{"compound": "Al2BGaN4", "space_group": "Cm", "method": "PBE+D3", "remark": "doubtful: it includes the strain energy of another functional's geometry", "formation energy from the elements [eV/atom]": -0.74}
{"compound": "AlN3ScY", "space_group": "I4mm", "method": "DFT (PBE)", "formation energy from the elements [eV/atom]": -1.39}
{"compound": "CoNiPbS4", "space_group": "Cm", "method": "MACE-MPA-0 (machine-learned potential)", "formation energy from the elements [eV/atom]": -0.22}
{"compound": "AuCl6Li5", "space_group": "R3", "method": "PET-OMat-S (machine-learned potential)", "formation energy from the elements [eV/atom]": -1.65}
{"compound": "C6HfMo3W2", "space_group": "P3m1", "method": "MACE-MPA-0 (machine-learned potential)", "formation energy from the elements [eV/atom]": -0.11}
{"compound": "AgInSn2", "space_group": "P-6m2", "method": "DFT (LDA)", "formation energy from the elements [eV/atom]": 0.07}
{"compound": "SeSnTe4Zn4", "space_group": "Cm", "method": "DFT (LDA)", "remark": "doubtful", "formation energy from the elements [eV/atom]": -0.21}
{"compound": "C5Si4Ta", "space_group": "Cm", "method": "DFT (PBEsol)", "remark": "doubtful: it includes the strain energy of another functional's geometry", "formation energy from the elements [eV/atom]": -0.08}
{"compound": "Sr2AlBiO6", "space_group": "Fm-3m", "method": "DFT (PBEsol)", "formation energy from the elements [eV/atom]": -2.35}
{"compound": "Fe3NV", "space_group": "P4/mmm", "method": "MACE-MPA-0 (machine-learned potential)", "formation energy from the elements [eV/atom]": -0.19}
{"compound": "Br3Cl3Cs2Sn2", "space_group": "P4mm", "method": "DFT (PBEsol)", "formation energy from the elements [eV/atom]": -1.40}
{"compound": "AlGaIn2P4", "space_group": "R3m", "method": "DFT (LDA)", "remark": "doubtful: it includes the strain energy of another functional's geometry", "formation energy from the elements [eV/atom]": -0.31}
{"compound": "Sc2AlP3", "space_group": "P-6m2", "method": "MACE-MPA-0 (machine-learned potential)", "formation energy from the elements [eV/atom]": -0.98}
{"compound": "cubic perovskite BaRuO3", "space_group": "Pm-3m", "method": "SevenNet-l3i5 (machine-learned potential)", "formation energy from the elements [eV/atom]": -1.71}
{"compound": "AuCuNi4Sn2", "space_group": "Amm2", "method": "SevenNet-l3i5 (machine-learned potential)", "formation energy from the elements [eV/atom]": -0.12}
{"compound": "CdPdSn4Y2", "space_group": "P4/mmm", "method": "DFT (PBEsol)", "formation energy from the elements [eV/atom]": -0.60}